Simulation summary

Mg5Mo6O15 [I-4m2] by a symmetry test for polarity (on r2SCAN's structure) -> ideal switching field 0 MV/cm